* orthorhombic Hf0.5Zr0.5O2 between TiN(111) electrodes with 5.6 more O per nm², O atom (bonded to 3 Ti at 2.20 to 2.27 Å and 2 Zr at 2.30 to 2.37 Å; 3.0 Å from the defect's centre; 1.4 Å outside the electrode's outer plane that the polarization points away from) at N on O's site (1.3 Å outside the electrode's outer plane that the polarization points away from) in a stack: LAK ΔSCF on r²SCAN geometries (remark: atoms' shifts narrowly missed their lab check; one small model of the interface; the oxide has a head-to-head domain wall; the shift's zero is unsure by a few tenths of an eV) chemical shift of the O 1s line relative to its mean in defect-free orthorhombic Hf0.5Zr0.5O2 3 to 5.5 Å from the metal -0.36 eV
* amorphous 5:1:6 indium-gallium-zinc oxide, Zn atom (bonded to 5 O; 2.78 Å from the defect) at an O vacancy holding one H (charge -1; as H on metal; the missing O was bonded to 1 In and 2 Zn; nearest metals Zn at 1.9 Å, Zn at 2.0 Å, In at 2.4 Å, In at 2.7 Å and Zn at 2.8 Å): r2SCAN (remark: such values missed their lab check; a learned potential made the glass; metals trap two of the electrons, and in HSE06 such forms are almost never as stable as charge +1) electric quadrupole interaction constant C_Q(⁶⁷Zn) -22.9 MHz, quadrupolar asymmetry parameter ηQ 0.68